First-principles data

[r2SCAN ΔSCF on r2SCAN+rVV10 geometries] a-InGaZnO4 with OH coverage of 6.9 nm⁻², F atom (bonded to Si, and to In of the surface) of intact adsorbed SiF4, coverage 0.86 × 10¹⁴ cm⁻² (remark: not checked against measurements; one small patch, and a learned potential made the glass; the surface is metastable, as it has a lower form; a bond of the surface opens): F 1s core-level shift with respect to Si-bound F in gaseous SiF4 = -4.18 eV, initial-state term of ΔEB(F 1s) relative to F attached to Si in SiF4 gas = -1.73 eV, final-state contribution to the F 1s core-level shift relative to F bonded to Si in gas-phase SiF4 = -2.45 eV
[r2SCAN+rVV10] a-SiO2 surface at a coverage of 4.1 OH/nm², band of the O-H stretch of hydrogen-bonded OH bonded to Si (the 2nd highest in wavenumber of 3 such; one mode per cell) at the reacting site before the step O-H* + HfCl4 → O-HfCl3* + HCl, supercell cross-section 1.5 nm² (remark: such values missed their lab check in r2SCAN+rVV10; one small patch, and a learned potential made the glass; rough for a hydrogen-bonded group): anharmonic frequency (Morse estimate) = 3393 1/cm
[r2SCAN+rVV10] hydroxylated (0001) surface of α-Al2O3 at a bridging OH coverage of 15.3 nm⁻², band of the Si-O stretch of O bonded to two Al and Si (mixed with the skeletal bend at Si bonded to three C and O; one mode per cell) at the reacting site after the step O-H* + SiMe3Cl → O-SiMe3* + HCl, supercell cross-section 1.4 nm² (remark: such values missed their lab check in r2SCAN+rVV10; the product may have lower forms): ν̃_harm = 918 1/cm, harmonic wavenumber with deuterium substituted for hydrogen = 885 1/cm
[RPBE on r2SCAN+rVV10 geometries] single Sb atom on freestanding pristine monolayer 1T-TiS2 (remark: not checked against measurements; assumes that the spin changes freely): out-of-plane migration barrier through the layer from the landing site = 2.93 eV
[r²SCAN] RuAl (Pm-3m), free-standing 2.95 nm thick (110) film, 14 atomic layers, with 7.9 O atoms/nm² adsorbed in an ordered layer on the top face (remark: magnetic here, unlike the bulk, perhaps spuriously): vertical distance of oxygen above the slab's uppermost atom = 0.87 Å, shortest O–Al adsorbate–substrate distance = 1.80 Å, shortest O–Ru adsorbate–substrate distance = 2.15 Å
[HSE] regular Si-Si bond with added H near the interface of nitrided SiO2 on Si(001), Si side of interface 1, d = 1.2 Å (remark: one site in one model; not checked against measurements): binding energy Eb (> 0 if bound) with respect to the H interstitial 8.6 Å deep in Si, for EF at the Si VBM = 0.89 eV, Eb (relative to H_i at 8.6 Å depth in Si, EF = EV + Eg/2 of Si, positive if bound) = 0.89 eV, binding energy relative to interstitial H at a depth of 8.6 Å in the Si (positive if bound) with the Fermi level at the Si conduction band minimum = 0.82 eV
[r2SCAN + a Boltzmann size-effect model] orthorhombic TiNi2Cu (Pmmn), (001) top surface, in-plane current perpendicular to [100], single crystal, fully diffuse surfaces, setting with a < b (remark: not checked against measurements; its bulk resistivity comes from a calculation that missed its lab check): electrical resistivity at T = 295 K for a square cross-section interconnect line with 5 nm width = 34.8 micro-ohm cm, electrical resistivity at T = 295 K for a square cross-section interconnect line with 10 nm width = 23.4 micro-ohm cm, electrical resistivity at T = 295 K for a square cross-section interconnect line with 20 nm width = 17.7 micro-ohm cm
[r2SCAN+rVV10] Y-substituted wurtzite Al0.75Sc0.25N (16.7% cation-site substitution), (0001) film, -2% epitaxial strain, one Al28Sc12Y8N48 SQS supercell: mean Z* of N normal to the c axis = -2.84 e, mean Z*zz of N (z ∥ c) = -2.95 e
[PBEsol ΔSCF on r2SCAN+rVV10 geometries] Ru(0001) slab with an ordered (2×2) overlayer of O adatoms in threefold hcp positions (¼ monolayer), C atom (bonded to 2 H, C and S) of intact adsorbed BuSH, coverage 0.99 × 10¹⁴ cm⁻² (remark: not checked against measurements): core-level C 1s binding-energy shift (relative to C bonded to 2 H, C and S in gaseous BuSH, after adding the adsorbate-free surface's work function) = -1.15 eV
[transition-state theory on rev-vdW-DF2//r2SCAN+rVV10] silicon (001)-2x1 passivated with chlorine except at the sites involved, reaction Si3H8(g) → SiH(SiH3)2* + H* (dissociative adsorption) at the two atoms of one dimer (bare Si and bare Si), slab area 2.36 nm² per cell (remark: r2SCAN+rVV10 missed its lab check on barriers): log10 of the barrier-crossing rate in s⁻¹ per vacant site from the gas phase at 400 °C and 1 Torr = 4.2, log10 of the barrier-crossing rate in s⁻¹ per vacant site from the gas phase at 600 °C and 1 Torr = 3.5, log10 of the barrier-crossing rate in s⁻¹ per vacant site from the gas phase at 800 °C and 1 Torr = 3.0, log10 of the barrier-crossing rate in s⁻¹ per vacant site from the gas phase at 1000 °C and 1 Torr = 2.7, base-10 log of the elementary-step rate constant, in s⁻¹, from the adsorbed initial state at 400 °C = 11.2, base-10 log of the elementary-step rate constant, in s⁻¹, from the adsorbed initial state at 600 °C = 11.6
[HSE06 ΔSCF] amorphous Y2O3 film on amorphous SiO2, Y atom (bonded to 6 O at 2.17 to 2.45 Å; 0.3 Å into the amorphous SiO2 from the interface) in a stack (remark: atoms' shifts narrowly missed their lab check; one small model of the interface; includes this model's interface dipole): Y 3d core-level shift with respect to the mean binding energy in the a-Y2O3 interior = 0.72 eV
[LC-ωPBE-D3(BJ)/SMD//B3LYP-D4] aqueous-phase reaction of H3PO4 with the cyclic silicon nitride cluster Si(NH2)2NH(SiH2NH)2 that breaks the Si–N bond of Si(NH2)2-NH, associative attack at 1 molar etchant, with 3 more water molecules included explicitly (remark: this method missed its lab check; in ωB97M-V/SMD it lies below a neighboring minimum, so is no barrier from that side): Gibbs free energy of the second transition state (H transfer) relative to the separated reactants at 25 °C = -31.6 kJ/mol
[r2SCAN+rVV10] BuPO3H2 adsorbed on bare RuO2(110), molecular adsorbate, areal density 0.85 nm⁻² (remark: this method missed its lab check; the slab's magnetism is unchecked; the slab's magnetism is probably much exaggerated; at best metastable, as a reacted form is lower in r2SCAN+rVV10): ΔE_ads (negative means binding) = -2.77 eV
[r2SCAN ΔSCF on r2SCAN+rVV10 geometries] adsorbate-free Mo(110), C atom (bonded to 4 C) of intact adsorbed tBuCOOH, coverage 0.89 × 10¹⁴ cm⁻² (remark: its lab check passed, but had no case like this): C 1s binding energy (referenced to the Fermi level, calibrated to one measured line) = 285.40 eV
[transition-state theory on RPBE//r2SCAN+rVV10] 4H-SiC (000-1) surface with the remaining sites H-covered, reaction C3H8(g) → CH(CH3)2* + H* (dissociative adsorption) at two neighbouring top atoms (bare C and bare C), periodic surface cell, 0.98 nm² (remark: r2SCAN+rVV10 missed its lab check on barriers; a lower path may exist; a spin crossing wasn't calculated): log10 r (r in s⁻¹ per free site), from the gas phase at 1 Torr and 1100 °C = 0.1, log10 r (r in s⁻¹ per free site), from the gas phase at 1 Torr and 1350 °C = 0.6, log10 r (r in s⁻¹ per free site), from the gas phase at 1 Torr and 1600 °C = 1.0
[RPBE//rev-vdW-DF2] Rh(CH2CHCH2)(CO)2 + O → Rh(CO)2 + CH2CH(CH2)O reaction with all species adsorbed on Rh(211) (remark: a lower path, on which other bonds change too, may exist): activation barrier with respect to the separately adsorbed reactants = 2.72 eV
[r2SCAN ΔSCF on r2SCAN+rVV10 geometries] hydroxylated m-ZrO2(-111) at a bridging OH coverage of 4.5 nm⁻², surface Zr atom (bonded to 6 O, and to F of the adsorbate; 1.7 Å below the adsorbate-free surface's top heavy atom; one of 3 alike) beside reacted NF3 (split into NO (with O from the slab, with no bond to the surface) and 3 × F (on Zr)), coverage 0.75 × 10¹⁴ cm⁻² (remark: its lab check passed, but had no case like this; its calibration, in a metal, may not carry over; other products may be lower; less sure for a transition metal in a compound): BE(Zr 3d5/2) relative to E_vac of the surface prior to adsorption (single-line experimental calibration) = 186.36 eV
[rev-vdW-DF2] the reaction Co(CH3CH(CH2)CH3)Cl* → CoCl* + CH3CH(CH2)CH3* on Al/Co-terminated CoAl(110) (remark: this method puts whole depositions too far uphill; the program warned about an electronic state): surface reaction energy ΔE, each adsorbate in its own cell = -0.36 eV
[r2SCAN on r2SCAN+rVV10 geometries] hydroxylated monoclinic HfO2 (-111) facet with 2.3 terminal OH and 2.3 μ-OH groups per nm², surface Hf atom (bonded to 6 O, and to O of the adsorbate; 1.6 Å below the adsorbate-free surface's top heavy atom; one of 2 alike) beside intact adsorbed Si(nPr)(OMe)3, coverage 0.76 × 10¹⁴ cm⁻²: ground-state QTAIM charge of Hf = 2.66 e, Q_Bader of Hf (final state, incl. core-hole charge) = 2.81 e, initial-state Hf 4f7/2 CLS range over like atoms (max − min) = 0.10 eV
[r²SCAN] In-Ga-O in the amorphous phase (In:Ga at. ratio 1:1), O atom (bonded to 3 In; 3.35 Å from the defect) at interstitial H (charge +1; as a hydroxyl; nearest metals In at 2.7 Å, In at 2.7 Å, In at 2.9 Å, Ga at 2.9 Å and In at 3.0 Å) (remark: not checked against measurements; a learned potential made the glass; without the cell's charged background, about 0.2 eV higher per unit of positive charge; with the core hole its sign may differ): initial-state O 1s core-level binding energy shift relative to the O average in the defect-free film = -0.19 eV, initial-state chemical shift of the O 1s XPS binding energy from the same atom's defect-free value = -0.05 eV
[rev-vdW-DF2] Ni(CH3CH(CH2)NC(CH3)NCH(CH3)CH3)/NiAl(110) (Al/Ni termination): longest carbon-nitrogen bond length in the adsorbate = 1.49 Å, Ni–N bond distance in the adsorbate = 1.88 Å
[GGA-PBEsol] Σ5 (001) twist grain boundary in rock-salt TiC (remark: not checked against measurements): separation energy = 2.13 J m⁻²
[HSE] nitrogen substituting for oxygen in amorphous indium gallium zinc oxide (In:Ga:Zn = 2:3:1), O site originally coordinated by Ga (1.98 Å) and three In (2.14, 2.20, 2.28 Å), EF at the CBM, referenced to ½N2 and ½O2 (remark: a learned potential made the glass; not checked against measurements, and a related check on crystals missed; one site in one model): energy of formation for charge state +1 = 5.22 eV, energy of formation for charge state -1 = 3.57 eV
[LAK ΔSCF on r2SCAN geometries] amorphous InGaZnO_x (In/Ga/Zn molar ratio 4/2/3), metal with a share of the trapped electrons at interstitial H (charge -1; with two electrons trapped on metals) (remark: not checked against measurements; a learned potential made the glass; without the cell's charged background, about 0.2 eV higher per unit of positive charge; most sites may ionize in a larger cell; some sites include a lasting rearrangement of the glass; most sites are probably less stable than at charge +1): mean shift in In 3d core-electron binding energy (ΔCEBE) across 28 sites where the atom is indium, measured from that element's average in the defect-free film = -0.51 eV, In 3d CLS (min. of 28 In sites, site BE minus average In BE in the defect-free film) = -1.06 eV, shift in In 3d core-electron binding energy (ΔCEBE) from the In average of the film without defects, maximum of 28 indium sites = 0.10 eV, average In 3d binding energy shift of the 8 In atoms coordinated by 3 O, with respect to the In average in the defect-free film = -0.48 eV, average In 3d binding energy shift of the 15 In atoms coordinated by 4 O, with respect to the In average in the defect-free film = -0.54 eV, average In 3d binding energy shift of the 5 In atoms coordinated by 5 O, with respect to the In average in the defect-free film = -0.49 eV
[r2SCAN+rVV10] H-terminated Si0.25Ge0.75(001)-(2×1) apart from the reaction site, pseudomorphically strained to Si (−3.0%), reaction SiHCl3(g) → SiHCl2* + Cl* (dissociative adsorption) at the two atoms of one dimer (bare Si and bare Si), periodic surface cell, 2.36 nm² (remark: one random arrangement of the alloy): zero-point correction to Ea from the adsorbed state = -0.01 eV, zero-point energy correction to the transition-state energy relative to the separated reactants = 0.00 eV, zero-point energy correction to the adsorption energy before reaction = 0.01 eV, zero-point energy correction to the reaction energy from the separated reactants to the product = 0.03 eV
[rev-vdW-DF2] CNH2* dissociation to CNH* + H* at the (0001) surface of cobalt (remark: this method missed its lab check): forward activation barrier from the adsorbed reactant = 1.20 eV
[HSE06 on r2SCAN geometries (VASP)] GaAs (F-43m), Cd on Ga's site at the intrinsic stacking fault on (111), charge -1, relative to its site in the bulk on the polar fault's lower-energy side (remark: not checked against measurements; uncertain by about 0.005 eV from the potential step across the fault): site energy at 0.4 Å from the fault center toward the cation face (hexagonal stacking) = -0.034 eV, site energy at 2.9 Å from the fault center toward the anion face (hexagonal stacking) = -0.025 eV
[transition-state theory on rev-vdW-DF2//r2SCAN+rVV10] clean TiN(100) surface, reaction MoOF4 → MoOF3* + F* at a full inhibitor layer of butanethiol (bound by BuSH → C4H9S* + ½ H2; 5.6 per nm²), less one molecule per cell,, at a gas pressure of 10 Pa, in a 1.78 nm² simulation cell (remark: not checked against measurements; from a constrained structure, not a true saddle; the adsorbed precursor is ionized, so this holds only at about one per cell; the inhibitors move aside, over an unknown barrier; the reference layer relaxed to a lower form; the top may be a constrained point on the way into the layer; with estimated vibrations): Arrhenius activation energy of the surface reaction starting from the adsorbed state at 400 °C = 0.14 eV, log10 of the rate constant from the adsorbed state in s⁻¹ at 400 °C = 11.1, log10 of the site-normalized forward reaction rate in s⁻¹ at 400 °C, treating the reaction as irreversible = 3.1